Simulation summary

SCAN+rVV10 predicts that Ru$_2$BC$_3$ (Fmm2) has a density of electronic states g(E) within roughly 0.4 eV on either side of the Fermi level of 0.517 states/eV per atom.
SOGGA predicts that FePt$_2$B (Pnma) has a density of electronic states g(E) within roughly 0.4 eV on either side of the Fermi level of 0.683 states/eV per atom, a spin polarisation of the electronic states near the Fermi level of -46.66 % and a maximum spin magnetic moment on a single atom of 2.612 μB.
MS-B86bl predicts that Ta$_{12}$RhAuSb$_2$ (Pmm2) ((001) plane strained biaxially by +1.6%) has a density of electronic states g(E) within roughly 0.4 eV on either side of the Fermi level of 0.830 states/eV per atom.
PBEsol gives Nb$_4$Mo$_2$Co$_7$ (R3m) ((0001) plane strained biaxially by +2.4%) a density of electronic states g(E) within roughly 0.4 eV on either side of the Fermi level of 1.247 states/eV per atom, a spin polarisation of the electronic states near the Fermi level of -7.38 %, a maximum spin magnetic moment on a single atom of 1.184 μB and a direction-averaged in-plane stress σ$_{ip}$ (positive for tension) of 10.17 GPa.
rev-vdW-DF2 predicts that 4Hb-TaS$_2$ (P6$_3$/mmc) ((0001) plane strained biaxially by +1%) has a density of electronic states g(E) within roughly 0.4 eV on either side of the Fermi level of 0.538 states/eV per atom, a strain energy per atom of 2.757 meV atom⁻¹ and a direction-averaged in-plane stress σ$_{ip}$ (positive for tension) of 2.332 GPa.
PBEsol gives MnFe$_2$Pd$_2$Ni$_7$ (Pmm2) ((001) plane strained biaxially by +3%) a density of electronic states g(E) within roughly 0.4 eV on either side of the Fermi level of 0.888 states/eV per atom, a spin polarisation of the electronic states near the Fermi level of -42.58 %, a maximum spin magnetic moment on a single atom of 3.395 μB, a strain energy per atom of 14.40 meV atom⁻¹ and a direction-averaged in-plane stress σ$_{ip}$ (positive for tension) of 6.274 GPa.
HSE06 predicts that Ru$_6$Cd$_5$P (Immm) (fixed Ru$_6$In$_5$P cell) has a density of electronic states g(E) within roughly 0.4 eV on either side of the Fermi level of 0.633 states/eV per atom.
LDA gives HfIr$_6$Ge$_6$ (P6/mmm) a density of electronic states g(E) within roughly 0.4 eV on either side of the Fermi level of 0.301 states/eV per atom.
r²SCAN gives Ta$_3$In$_2$Te$_6$ (R32) (fixed Ta$_3$In$_2$Se$_6$ cell) (remark: doubtful: a control may not isolate what it is meant to, or may not be quite as described) a density of electronic states g(E) within roughly 0.4 eV on either side of the Fermi level of 0.439 states/eV per atom.
r²SCAN predicts that Fe7Co3PdNi3 (P4mm) has a density of electronic states g(E) within roughly 0.4 eV on either side of the Fermi level of 0.695 states/eV per atom, a spin polarisation of the electronic states near the Fermi level of -59.75 % and a maximum spin magnetic moment on a single atom of 3.010 μB.
mBEEF predicts that LaTeO (Cmce) (+1.5% biaxial strain parallel to (001), zero out-of-plane strain) has a density of electronic states g(E) within roughly 0.4 eV on either side of the Fermi level of 0.182 states/eV per atom.
r²SCAN predicts that PdCrO$_4$ (Cmmm) (up-up-down spin configuration) has a density of electronic states g(E) within roughly 0.4 eV on either side of the Fermi level of 0.288 states/eV per atom, a spin polarisation of the electronic states near the Fermi level of 36.75 % and a maximum spin magnetic moment on a single atom of 1.995 μB.
r²SCAN gives Ba2CuFeO3S (P4/nmm) (-3.6% biaxial strain in the (100) plane) a density of electronic states g(E) within roughly 0.4 eV on either side of the Fermi level of 0.132 states/eV per atom, a spin polarisation of the electronic states near the Fermi level of -33.10 %, a maximum spin magnetic moment on a single atom of 3.982 μB, a strain energy per atom of 21.10 meV atom⁻¹ and a direction-averaged in-plane stress σ$_{ip}$ (positive for tension) of -5.749 GPa.
optPBE-vdW gives BaCaZn2Sn2 (Imm2) (at 1 GPa) a density of electronic states g(E) within roughly 0.4 eV on either side of the Fermi level of 0.316 states/eV per atom.
PBEsol predicts that Ni2AgS4 (P2/m) (at 6 GPa) has a density of electronic states g(E) within roughly 0.4 eV on either side of the Fermi level of 0.433 states/eV per atom.
r²SCAN predicts that Co$_6$GaAl$_5$ (Cmmm) ((001) plane strained biaxially by +0.5%) has a density of electronic states g(E) within roughly 0.4 eV on either side of the Fermi level of 0.477 states/eV per atom, a strain energy per atom of 0.648 meV atom⁻¹ and a direction-averaged in-plane stress σ$_{ip}$ (positive for tension) of 1.800 GPa.